First-principles data

[HSE06] orthorhombic BaSiO3: n-type Fermi surface complexity factor Nv*K* from HSE06 = 1, HSE06 conduction-band effective mass in the light-mass direction = 0.39 m_0, largest principal electron effective mass (HSE06) = 0.48 m_0, minimum same-k energy spacing from the lowest conduction band to the next near the conduction band minimum in HSE06 = 1.1 eV, assured electron complexity factor (HSE06) = 1, assured HSE06 electron DOS effective mass = 0.43 m_0
[HSE06] BaMg3Ga2Ge2O10Cl2 in No. 2: n-type Fermi surface complexity factor Nv*K* from HSE06 = 1, HSE06 conduction-band effective mass in the light-mass direction = 0.35 m_0, largest principal electron effective mass (HSE06) = 0.42 m_0, minimum same-k energy spacing from the lowest conduction band to the next near the conduction band minimum in HSE06 = 0.29 eV, assured electron complexity factor (HSE06) = 1, assured HSE06 electron DOS effective mass = 0.37 m_0